* SnWS2Se2 (C2/m): rVV10 formation energy -0.37 eV per atom
* ordered Ba0.75Sr0.25O (Cmmm): HSE06 formation energy -2.59 eV per atom
* La2TbAg (I4/mmm): MACE-MPA-0 (machine-learned potential) formation energy -0.14 eV per atom
* ordered BaS0.25Se0.75 (Cmmm): LDA formation energy -2.10 eV per atom
* ordered GdTa0.5Nb0.5O4 (P2): PBEsol formation energy -3.30 eV per atom
* BaRhCoSn2 (P4/nmm): r²SCAN formation energy -0.33 eV per atom
* ScPt2Zn2 (P4/mmm): HSE06 formation energy -0.80 eV per atom
* Rb2K2CdBi2 (R-3m): GAM formation energy -0.24 eV per atom
* Pt6Te5S (R32): LDA formation energy -0.18 eV per atom
* MgNa2SnS4 (P-42m): PBEsol formation energy -0.94 eV per atom
* Sc7Ni2Te2 (Imm2): optB88-vdW (remark: doubtful: it includes the strain energy of another functional's geometry) formation energy -0.67 eV per atom
* Ni2Co2PtAl5 (C2/m): PET-OMat-S (machine-learned potential) formation energy -0.67 eV per atom